Calculated properties

RPBE on r2SCAN+rVV10 geometries gives an MFM capacitor at V = 0 (film: Pca21 Hf0.5Zr0.5O2 (111), both electrodes: Ru (0001)) (6 cation planes thick, ordered alloy, hcp Ru strained to fit the film, abrupt single-domain model, polarization counted from cubic fluorite, polarized from bottom to top, with one O vacancy just under cation plane 3 from the bottom (by its place in the cubic fluorite), on a site that is threefold in the bulk, one per 45 Å², neutral cell) (remark: not checked against measurements; includes a change in the film far from the defect) a vacancy formation energy (relative to O2 at 0 K, uncorrected) of 5.46 eV.

LDA on r2SCAN+rVV10 geometries gives an orthorhombic (Pca2_1) Hf0.5Zr0.5O2(001) ferroelectric capacitor with Ti-terminated TiN(111) electrodes at zero bias (8 cation planes thick, ordered alloy, rock-salt TiN strained to fit the film, abrupt single-domain model, polarization counted from cubic fluorite, polarized from bottom to top, with one O vacancy between cation planes 1 and 2 from the bottom, on a site that is threefold in the bulk, one per 79 Å², neutral cell) (remark: not checked against measurements; the film became distorted at an interface) a vacancy formation energy (relative to O2 at 0 K, uncorrected) of 6.40 eV.